Calculated properties

gaseous AlMe3(NCMe) (name: (acetonitrile)trimethylaluminium) was studied in ωB97M-V//ωB97X-D3(BJ), where its energy of the optimised cation relative to the vertically ionised molecule equals -0.95 eV.